Simulation summary

crystal  system  functional  remark  thermodynamic threshold (T = 0 K) [eV]
the gas-phase ion-pair formation e⁻ + HCOOH → HCO⁺ + OH⁻ + e⁻  parent molecule: formic acid  ωB97M-V//ωB97X-D3(BJ)  not checked against measurements  11.13
gas-phase dissociative electron attachment e⁻ + InMe2(OMe) → InMe(OMe)⁻ + CH3  -  r²SCAN-D4//ωB97X-D3(BJ)  not checked against measurements  0.71
formation of the IrHF2⁺/F⁻ ion pair in electron collisions with free IrHF3 molecules  -  ωB97M-V//ωB97X-D3(BJ)  not checked against measurements  9.91
gas-phase dissociative ionization e⁻ + Ru(CO)3(tBu-dad) → Ru(CO)2(tBu-dad)⁺ + CO + 2 e⁻  tBu-dad: 1,4-di-tert-butyl-1,4-diazabutadiene  r²SCAN-D4//ωB97X-D3(BJ)  not checked against measurements  7.75
gas-phase dissociative ionization e⁻ + Ti(OMe)4(OH2) → Ti(OMe)4 + H2O⁺ + 2 e⁻  -  r²SCAN-D4//ωB97X-D3(BJ)  not checked against measurements  12.71
formation of the AsBr2⁺/H⁻ ion pair in electron collisions with free AsHBr2 molecules  -  r²SCAN-D4//ωB97X-D3(BJ)  not checked against measurements  10.36
gas-phase dissociative ionization e⁻ + AlMe3(py) → AlMe2(py)⁺ + CH3 + 2 e⁻  py: pyridine  ωB97M-V//ωB97X-D3(BJ)  not checked against measurements  8.03
gas-phase dissociative electron attachment e⁻ + borazine → H5B3N3⁻ (SMILES [B]1NBNBN1) + H  -  r²SCAN-D4//ωB97X-D3(BJ)  not checked against measurements  4.34
gas-phase ion-pair formation e⁻ + SiH2(NHMe2) → SiH2⁻ + HNMe2⁺ + e⁻  -  ωB97M-V//ωB97X-D3(BJ)  not checked against measurements  8.60
the gas-phase dissociative ionization e⁻ + TiF(NMe2) → Ti(NMe2)⁺ + F + 2 e⁻  -  B2GP-PLYP-D3(BJ)//ωB97X-D3(BJ)  not checked against measurements; an electronic state is unsure  12.45
gas-phase dissociative ionization e⁻ + SnEt → Sn + C2H5⁺ + 2 e⁻  -  CCSD(T)//ωB97X-D3(BJ)  not checked against measurements; an atom's spin-orbit lowering may be too small  10.13
gas-phase ion-pair formation e⁻ + BH2(NMe2) → BH2⁺ + NMe2⁻ + e⁻  -  PBE0-D3(BJ)//ωB97X-D3(BJ)  not checked against measurements  13.54
gas-phase ion-pair formation e⁻ + MoCpMe(CO) → MoMe(CO)⁺ + Cp⁻ + e⁻  -  B2GP-PLYP-D3(BJ)//ωB97X-D3(BJ)  not checked against measurements; a ground state's spin is unsure  9.19
gas-phase dissociative ionization e⁻ + InCpMe2 → InMe2⁺ + Cp + 2 e⁻  -  r²SCAN-D4//ωB97X-D3(BJ)  not checked against measurements  8.33
gas-phase dissociative ionization e⁻ + ZnCl2(NHMe2) → ZnCl2⁺ + HNMe2 + 2 e⁻  -  r²SCAN-D4//ωB97X-D3(BJ)  not checked against measurements  12.34
formation of the CF2CFO⁺/F⁻ ion pair in electron collisions with free CF3COF molecules  parent molecule: trifluoroacetyl fluoride  B2GP-PLYP-D3(BJ)//ωB97X-D3(BJ)  not checked against measurements  11.07
gas-phase ion-pair formation e⁻ + Rh(MeCp)(C2H4)2 → Rh(MeCp)(C2H4)⁻ + C2H4⁺ + e⁻  -  r²SCAN-D4//ωB97X-D3(BJ)  not checked against measurements  10.98
formation of the LuF2⁺/F⁻ ion pair in electron collisions with free LuF3 molecules  -  CCSD(T)//ωB97X-D3(BJ)  not checked against measurements  10.07
gas-phase electron-impact dissociative ionization e + CHF2 → CF2⁺ + H + 2e  -  CCSD(T)//ωB97X-D3(BJ)  not checked against measurements  14.07
the gas-phase dissociative electron attachment e⁻ + GeCl2(OH)2 → GeCl2(OH)⁻ + OH  -  CCSD(T)//ωB97X-D3(BJ)  not checked against measurements  0.84
the gas-phase dissociative ionization e⁻ + OsO2 → OsO + O⁺ + 2 e⁻  -  PBE0-D3(BJ)//ωB97X-D3(BJ)  not checked against measurements; a ground state's spin is unsure; lacks the spin-orbit correction  20.27
the gas-phase dissociative ionization e⁻ + In(allyl) → In⁺ + allyl + 2 e⁻  -  B2GP-PLYP-D3(BJ)//ωB97X-D3(BJ)  not checked against measurements; a structure keeps a stray imaginary mode  7.71
the gas-phase dissociative electron attachment e⁻ + Mo(iPr)Cl5 → Mo(iPr)Cl4 + Cl⁻  -  B2GP-PLYP-D3(BJ)//ωB97X-D3(BJ)  not checked against measurements  -1.82
gas-phase ion-pair formation e⁻ + Cr(acac)3 → Cr(acac)2⁺ + acac⁻ + e⁻  acac: acetylacetonato  r²SCAN-D4//ωB97X-D3(BJ)  not checked against measurements  7.06
gas-phase ion-pair formation e⁻ + Mo(CO)3(PMe3) → Mo(CO)3⁻ + PMe3⁺ + e⁻  -  ωB97M-V//ωB97X-D3(BJ)  not checked against measurements  8.42
gas-phase ion-pair formation e⁻ + In(C5Me5) → In⁺ + C5Me5⁻ + e⁻  -  r²SCAN-D4//ωB97X-D3(BJ)  not checked against measurements  7.48
dissociative attachment process e + TaBr5 → Br⁻ + TaBr4 in the gas phase  -  PBE0-D3(BJ)//ωB97X-D3(BJ)  not checked against measurements  -0.38
gas-phase dissociative electron attachment e⁻ + SiMeI3 → SiMeI2⁻ + I  -  CCSD(T)//ωB97X-D3(BJ)  not checked against measurements  0.35
loss of neutral SiH3 on electron ionization of gas-phase P(SiH3) to leave P⁺ and 2 free electrons  -  r²SCAN-D4//ωB97X-D3(BJ)  not checked against measurements  13.24
gas-phase ion-pair formation e⁻ + n-C3F7 → C2F4⁺ + CF3⁻ + e⁻  parent molecule: heptafluoropropyl radical  ωB97M-V//ωB97X-D3(BJ)  not checked against measurements  9.73
gas-phase dissociative ionization e⁻ + Me2NNH2 → CH3N(CH2)NH2⁺ + H + 2 e⁻  parent molecule: 1,1-dimethylhydrazine  B2GP-PLYP-D3(BJ)//ωB97X-D3(BJ)  this method's mean absolute error is over its lab check's limit  9.40
the gas-phase dissociative electron attachment e⁻ + GeMe3(OSiMe3) → GeMe2(OSiMe3)⁻ + CH3  -  PBE0-D3(BJ)//ωB97X-D3(BJ)  not checked against measurements  1.76